First-principles data

Compound & System & Method & Remark & Result \\
\hline
near-interface O_i at the Al$_{0.25}$Ga$_{0.75}$N(0001)/Al$_{2}$O$_{3}$ interface & 5.4 Å into the Al0.25Ga0.75N from interface 2, the N face, (000-1), of Al0.25Ga0.75N against Al2O3, bonded to 2 Al + 2 Ga at charge +2, bonded to 2 Al + 1 N at charge 0, Fermi level at the VBM of Al0.25Ga0.75N, against O2 molecules & HISS & one site in one model; not checked against measurements & formation energy (charge 0) 0.82 eV \\
interstitial C near the interface of SiO2 on 4H-SiC(11-20) & 2.5 Å into the amorphous SiO2 from interface 2, bonded to 2 O + 1 Si at charge +2, bonded to 2 O + 1 Si at charge -2, Fermi level at the VBM of 4H-SiC, against graphite & HSE06 & one site in one model; includes a wider rearrangement of the stack; the defect moves or rebonds away from this site; not checked against measurements & formation energy (charge +1) 2.10 eV \\
cyclo-C(O)CCHCHCHCH adsorbed on Ir(100) & - & rev-vdW-DF2 & this method missed its lab check & formation energy (against H2O(g), CH4(g) and H2(g)) 5.65 eV \\
CH3CHC adsorbed on Si/Ti-terminated Ti5Si3(0001) & - & RPBE//rev-vdW-DF2 & the same calculation in rev-vdW-DF2 missed its lab check; the program warned about an electronic state & formation energy (against CH4(g) and H2(g)) 2.93 eV \\
H_i in the interfacial region of Si$_{2}$N$_{2}$O on Si(001) & 0.4 Å into the amorphous Si2N2O from interface 2, bonded to 1 N at charge +1, bonded to 1 N at charge -1, Fermi level at the VBM of Si, against H2 molecules & HSE06 & one site in one model; the H stays a proton, with its electrons on the stack's own atoms; not checked against measurements & formation energy (charge 0) 0.63 eV; formation energy (charge -1) 1.53 eV \\
CHCCHCHCHCC_ads on rhodium (100) & - & optB88-vdW//rev-vdW-DF2 & the same calculation in rev-vdW-DF2 missed its lab check & formation energy (against CH4(g) and H2(g)) 6.16 eV \\
H adatom on Cl-precovered, Si-terminated NbSi$_{2}$(10$\bar{1}$2) (5.2 Cl/nm²) & A = 1.53 nm² & RPBE//rev-vdW-DF2 & the same calculation in rev-vdW-DF2 missed its lab check on clean surfaces & formation energy (against H2(g)) -0.12 eV; change in adsorption energy from the clean surface (positive if weaker) 0.20 eV \\
Cu(acac) adsorbed on Al/Cu-terminated θ-CuAl2(101) & acac: acetylacetonate & optB88-vdW//rev-vdW-DF2 & the same calculation in rev-vdW-DF2 missed its lab check; some starts fell apart, so it may be short-lived & formation energy (against Cu(s), CH4(g), H2O(g) and H2(g)) 3.31 eV \\